DFT results

Formula & Space group & System & Theory & Remark & Result \\
\hline
CoPTi4 & I422 & - & TM & doubtful: it includes the strain energy of another functional's geometry & E_form -0.7 eV atom⁻¹ \\
Ni2Al3In & Pn-3m & - & hybrid DFT (HSE06) & - & E_form -0.4 eV atom⁻¹ \\
FeB-type hafnium monosilicide & - & +1.5% isotropic strain within the (100) plane & MACE-MPA-0 (machine-learned potential) & without LO-TO splitting & highest Γ-point phonon frequency 330 cm⁻¹ \\
CrV7 & P-4m2 & - & DFT-PBEsol & - & atomic volume 13 Å^3/atom \\
ScAgGa & P-6m2 & - & DFT (LDA) & - & density of states within about 0.2 eV of the Fermi energy 0.719 states/eV per atom; mean carrier speed at the Fermi energy 4.307 10⁵ m/s; Voigt–Reuss–Hill shear modulus 53.98 GPa; Young's modulus (Voigt–Reuss–Hill average) 138.4 GPa; C11 217.7 GPa; C12 88.74 GPa \\
Zr3Ge3Ta2C2 & Fmmm & - & DFT (r2SCAN) & doubtful: the cell and its end members may not have kept one structure & energy of mixing ΔE_mix (reference states: Zr3TaC and Ge3TaC, both in space group Pm-3m) -133.0 meV per atom \\
NiAs-type scandium monotelluride & - & -2% isotropic strain within the (11-20) plane & OFR2 & - & atomic volume 24 Å^3/atom \\
CdIn2O6Si & R-3 & - & DFT-PBEsol & - & atomic volume 11 Å^3/atom \\